Simulation summary

With GGA-PBEsol, we obtain for the band of the O-H stretch of OH bonded to Si (one mode per cell) at the reacting site after the step O-H* + (O)2Hf(C5H5)(NMe2)* → (O)3Hf(C5H5)* + HNMe2 (earlier: HfCp(NMe2)3 binds at O-H and loses NMe2 as HNMe2, then the grafted group loses NMe2 as HNMe2 to another O-H) on a-SiO2 terminated by OH at an areal density of 4.1 nm⁻² (in-plane cell area of 1.5 nm²) (remark: such values missed their lab check in r2SCAN+rVV10; one small patch, and a learned potential made the glass; the product may have lower forms) a harmonic wavenumber of 3718 cm-1. With r2SCAN+rVV10, we obtain for the band of the Hf-O stretch of O bonded to Hf and Si (mixed with the motion of the slab's own bonds; Si-O stretch of O bonded to Hf and Si; one mode per cell) at the reacting site after the step O-H* + Hf(NEtMe)4 → O-Hf(NEtMe)3* + HNEtMe on Si(100)-(2×1), with one OH and one H on each dimer, and every OH on the same side of the row (1.2 nm² cell) (remark: the product may have lower forms) a harmonic wavenumber of 472 cm-1 and a harmonic wavenumber with D in place of H of 474 cm-1.